Computed values

HSE06, with a core hole run on Fe2O(CO2)F4 (P21/c), element: O finished: spread of O 1s binding energies across sites (HSE06) = 4.40 eV
HSE06, with a core hole run on ferroelectric BaAl2O4, element: O finished: spread of O 1s binding energies across sites (HSE06) = 0.22 eV